Simulation summary

r²SCAN+U ΔSCF predicts that monoclinic LuLaSiO5 (space group P21/c) has a Stokes shift energy of trivalent cerium of 0.60 eV.